Computed values

Calculations on the elementary step SiCl<sub>3</sub>N(CH<sub>3</sub>)<sub>2</sub>* + * → SiCl<sub>2</sub>N(CH<sub>3</sub>)<sub>2</sub>* + Cl* on NiSi<sub>2</sub>(111) with Si termination with optB88-vdW//rev-vdW-DF2 (remark: not checked against measurements) yield a reaction energy at infinite separation of the adsorbed species of -0.82 eV.